First-principles data

r2SCAN+rVV10 gives HgPo (mercury polonide) (F-43m, no. 216) a bulk modulus of 38 GPa.

r2SCAN+rVV10 gives LiRh4In5 (Cmmm) a bulk modulus of 141 GPa.

r2SCAN+rVV10 predicts that In8SbP7 (F-43m, no. 216) has a bulk modulus of 66 GPa.

r2SCAN+rVV10 predicts that AgBiS2 (silver bismuth disulfide) (C2/c, no. 15) has a bulk modulus of 35 GPa.

r²SCAN gives Zn8Sc7Li (Pm-3m, no. 221) a bulk modulus of 75 GPa.

r²SCAN predicts that AlMgNdGeTe2 (R-3m, no. 166) has a bulk modulus of 30 GPa.

r2SCAN+D4 gives Zr2N3H2 (R-3m) a bulk modulus of 89 GPa.

r²SCAN predicts that AlCoMn2C (P4/mmm, no. 123) has a bulk modulus of 138 GPa.

r²SCAN predicts that LiAlSi3O8 (P-1) has a bulk modulus of 72 GPa.

r²SCAN gives Ag5Sb4O12 (R3m, no. 160) a bulk modulus of 133 GPa.

r²SCAN predicts that SnNi2Ba2P (Cmc21, no. 36) has a bulk modulus of 55 GPa.

r²SCAN gives TiPb3O5 (P21, no. 4) a bulk modulus of 25 GPa.

r²SCAN gives Ga12TlAs13 (R3, no. 146) a bulk modulus of 70 GPa.

r2SCAN+rVV10 predicts that Sc2GeTe4 (R-3m, no. 166) has a bulk modulus of 34 GPa.

r²SCAN predicts that Zn4Be3Ge3O12S (P-43n) has a bulk modulus of 125 GPa.

r²SCAN gives Co17Y2 (P63/mmc, no. 194) a bulk modulus of 152 GPa.